First-principles data

OSG (SiCOH) with one methyl group per Si atom (modeled as Si22C22O33H66), reaction Si-O + NH3 → Si-NH2 + H-O of one molecule with one Si-O bond, scission of a representative 1.63 Å bond, with 3 O and 1 C around the attacked silicon and 2 Si subtending 148° at the leaving oxygen / r2SCAN+rVV10 (remark: the glass is a bond-switching model) / ZPE correction to the energy of the unreacted molecule next to the bond (relative to the free gas and bare glass) 0.07 eV / zero-point vibrational energy (ZPVE) correction to the saddle-point energy relative to the free molecule and the gas-free glass 0.07 eV / zero-point energy correction to the reaction energy (relative to the free gas and the empty glass) 0.07 eV
fluorosilicate glass (SiOF) with 7% F (modelled as Si36F8O68), reaction Si-O + NH3 → Si-NH2 + H-O of one molecule with one Si-O bond, at one 1.63 Å bond picked for a low transition state and for a low product, with the attacked Si bonded to 4 O, and the leaving O to 2 Si at an angle of 123° to the bond / r2SCAN+rVV10 (remark: the glass is a bond-switching model; other bonds change too) / ZPE correction to the energy of the unreacted molecule next to the bond (relative to the free gas and bare glass) 0.15 eV
GeSe2 in the amorphous state, reaction Se-Se + HF → Se-F + H-Se of one molecule with one Se-Se bond, at one 2.36 Å bond picked as typical, with the attacked Se bonded to 1 Se and 1 Ge, and the leaving Se to 1 Ge and 1 Se at an angle of 98° to the bond / r2SCAN+rVV10 (remark: a learned potential made the glass) / ZPE correction to the energy of the unreacted molecule next to the bond (relative to the free gas and bare glass) 0.05 eV
a-SiBCN (8 at.% H, Si28B24N54C8H10 supercell), reaction B-N + NH3 → B-NH2 + H-N of one molecule with one B-N bond, one B–N bond (1.48 Å) chosen for a low-lying TS, with 2 N and 1 C around the attacked B, and 2 B and 1 Si around the leaving N, whose other bonds lie at 102° and 112° to it / r2SCAN+rVV10 (remark: the glass is a bond-switching model; this glass's gap and easiest reactions may be those of defects) / ZPE correction to the energy of the unreacted molecule next to the bond (relative to the free gas and bare glass) 0.15 eV
porous organosilicate glass (SiCOH) with two methyl groups to three Si (modelled as Si27C18O45H54), reaction Si-O + HF → Si-F + H-O of one molecule with one Si-O bond, at one 1.63 Å bond picked for a low product, with the attacked Si bonded to 3 O and 1 C, and the leaving O to 2 Si at an angle of 138° to the bond / r2SCAN+rVV10 (remark: the glass is a bond-switching model) / ZPE correction to the energy of the unreacted molecule next to the bond (relative to the free gas and bare glass) 0.07 eV / zero-point energy correction to the reaction energy (relative to the free gas and the empty glass) 0.10 eV
Sc2O3 in the amorphous state, reaction Sc-O + H2O → Sc-OH + H-O of one molecule with one Sc-O bond, one bond chosen for a low-lying TS, d(Sc–O) = 2.02 Å, ∠Sc–O–Sc = 98° and 123° from this bond, 6 O on the attacked Sc, 3 Sc on the leaving O / r2SCAN+rVV10 (remark: a learned potential made the glass; other bonds change too) / ZPE correction to the energy of the unreacted molecule next to the bond (relative to the free gas and bare glass) 0.05 eV
Si2N2O in the amorphous state, reaction Si-N + HBr → Si-Br + H-N of one molecule with one Si-N bond, single representative site, d(Si–N) = 1.75 Å, attacked Si coordination: 2 O + 2 N, leaving N coordination: 3 Si, ∠Si–N–Si = 131° and 132° to the breaking bond / r2SCAN+rVV10 (remark: a learned potential made the glass) / ZPE correction to the energy of the unreacted molecule next to the bond (relative to the free gas and bare glass) 0.08 eV / zero-point energy correction to the reaction energy (relative to the free gas and the empty glass) 0.18 eV
BPSG (Si28B6P4O75 model, Si:B:P = 14:3:2), reaction Si-O + H2 → Si-H + H-O of one molecule with one Si-O bond, local geometry of one site selected for a low transition state: Si–O 1.61 Å, Si–O–Si 149°, 4 O nearest neighbours at the attacked Si, 2 Si at the leaving O / r2SCAN+rVV10 (remark: the glass is a bond-switching model) / ZPE correction to the energy of the unreacted molecule next to the bond (relative to the free gas and bare glass) 0.12 eV / zero-point energy correction to the reaction energy (relative to the free gas and the empty glass) 0.26 eV
amorphous silicon oxycarbide with 9% C and no H (modelled as Si42C10O64), reaction Si-C + H2O → Si-OH + H-C of one molecule with one Si-C bond, at one 1.94 Å bond picked for a low transition state, with the attacked Si bonded to 3 O and 1 C, and the leaving C to 4 Si at angles of 106°, 110° and 114° to the bond / r2SCAN+rVV10 (remark: the glass is a bond-switching model) / ZPE correction to the energy of the unreacted molecule next to the bond (relative to the free gas and bare glass) 0.08 eV / zero-point vibrational energy (ZPVE) correction to the saddle-point energy relative to the free molecule and the gas-free glass 0.08 eV / zero-point energy correction to the reaction energy (relative to the free gas and the empty glass) 0.12 eV
low-density amorphous SiO2, reaction Si-O + HF → Si-F + H-O of one molecule with one Si-O bond, local geometry of one site selected for a low transition state: Si–O 1.61 Å, Si–O–Si 125°, 4 O nearest neighbours at the attacked Si, 2 Si at the leaving O / r2SCAN+rVV10 (remark: the glass is a bond-switching model) / ZPE correction to the energy of the unreacted molecule next to the bond (relative to the free gas and bare glass) 0.07 eV / zero-point energy correction to the reaction energy (relative to the free gas and the empty glass) 0.10 eV
amorphous Si44O66 cell representing SiOₓ at x = 1.5, reaction Si-Si + NH3 → Si-NH2 + H-Si of one molecule with one Si-Si bond, reaction at one typical bond 2.29 Å long, with 2 O and 2 Si around the attacked silicon and 1 O and 3 Si around the outgoing one, whose remaining bonds lie 101°, 104° and 110° from the reacting bond / r2SCAN+rVV10 (remark: the glass is a bond-switching model) / ZPE correction to the energy of the unreacted molecule next to the bond (relative to the free gas and bare glass) 0.06 eV / zero-point energy correction to the reaction energy (relative to the free gas and the empty glass) 0.04 eV
Si46N32C26H28 model of a-SiCN:H at 21 at% H, reaction Si-H + H2O → Si-OH + H2 of one molecule with one Si-H bond, one site selected as typical, initial bond length 1.46 Å, attacked Si linked to 1 H and 3 N, leaving-group H to 1 Si / r2SCAN+rVV10 (remark: the glass is a bond-switching model; other bonds change too; this glass's gap and easiest reactions may be those of defects) / ZPE correction to the energy of the unreacted molecule next to the bond (relative to the free gas and bare glass) 0.11 eV